Q: What does GGA-PBEsol give for Mn7 Nb6 (space group R-3m)?
A: The ΔEf is -0.1 eV per atom.

Q: What does DFT-LDA give for Mo3 S3 Se1 Te2 (space group Cm) (remark: doubtful: it includes the strain energy of another functional's geometry)?
A: The ΔEf is -0.7 eV per atom.

Task: estimate the HSE result for BaCuBi (space group P-6m2) (remark: doubtful: it includes the strain energy of another functional's geometry).
Answer: ΔEf -0.7 eV per atom

Q: What does MACE-MPA-0 (machine-learned potential) give for Ag1 Au2 Cu1 Ni4 Pb8 (space group C2/m)?
A: The ΔEf is 0.1 eV per atom.

Task: estimate the GAM result for Cu3 In1 O2 (space group Cmce) (remark: doubtful: it includes the strain energy of another functional's geometry).
Answer: ΔEf -0.3 eV per atom

Task: estimate the SevenNet-l3i5 (machine-learned potential) result for Hf2 N6 Y1 Zr3 (space group C2/m).
Answer: ΔEf -1.7 eV per atom

Q: What does r²SCAN give for CoNiSnSb (space group Pmma)?
A: The ΔEf is -0.1 eV per atom.

Task: estimate the r²SCAN result for As3 Sc4 Te3 Y2 (space group P-1).
Answer: ΔEf -1.6 eV per atom